Calculated properties

| Formula | Symmetry | measured | Theory | Bulk modulus K [GPa] |
|---|---|---|---|---|
| Rb2OsO2F4 | C2/m | - | PBEsol | 25 |
| Rh6ZnGaSn4 | P6/mmm | - | MACE-MPA-0 (machine-learned potential) | 113 |
| K2CaI3Br | Cm | - | PBEsol | 15 |
| CaPtH2 | R-3m | - | PET-MAD-S 1.6 (machine-learned potential) | 56 |
| Ti4PtPd | P4/mmm | - | PBEsol | 166 |
| VRuCo2 | P4/mmm | - | HSE06 | 293 |
| LiRhTe2 | P-3m1 | - | PBEsol | 55 |
| AgZrPd2 | P4/mmm | - | SevenNet-l3i5 (machine-learned potential) | 132 |
| KRb3Br2Cl2F4 | Amm2 | - | PBEsol | 21 |
| Cu2GeSeTe2 | Cmc21 | - | PET-OMat-S (machine-learned potential) | 52 |
| YNiSb | P63/mmc | - | PBEsol | 99 |
| ordered Ge0.375Si0.625C | P3m1 | - | PBEsol | 208 |
| SrBrCl | F-43m | - | PBEsol | 34 |
| Mn2Co4In3Ga3 | I4/mmm | - | SevenNet-l3i5 (machine-learned potential) | 104 |
| SrAl2S4 | I422 | - | PET-MAD-S 1.6+D3(BJ) (machine-learned potential) | 43 |
| CdInGaTe4 | I-4 | - | r²SCAN | 28 |
| Li2HgSiSe2Te2 | Fmm2 | - | PET-MAD-S 1.6 (machine-learned potential) | 31 |
| CoGa2 | P4/mmm | - | PBEsol | 136 |
| AgTl3P2Se2 | P-4m2 | - | PBEsol | 52 |
| CsGeSbBr6 | P312 | - | PBEsol | 12 |
| SrCaAuSb | F-43m | - | PBEsol | 47 |
| NaAg2BiBrCl5 | P1 | - | PET-OMat-S (machine-learned potential) | 19 |
| Ru2Cu2Co | Immm | - | PBEsol | 234 |
| MgHgZn2Te4 | Cm | - | PET-OMat-S (machine-learned potential) | 37 |
| RbCl | P63/mmc | RbCl (Fm-3m): bulk modulus 15.6 GPa (ultrasonic) | PBEsol | 16 |
| Ta2MoN3 | R32 | - | HSE06 | 377 |
| WMoGa | I4mm | - | PBEsol | 227 |
| Ti3TeO5 | P31m | - | rVV10 | 43 |
| MgCd2ZnSe4 | P-42m | - | PBEsol | 54 |
| MoPd6Zn | P4/mmm | - | PBEsol | 207 |
| Ti4MoAl3 | P4/mmm | - | SevenNet-l3i5 (machine-learned potential) | 120 |
| TlCdRhCl6 | P312 | - | PET-OMAD-S (machine-learned potential) | 22 |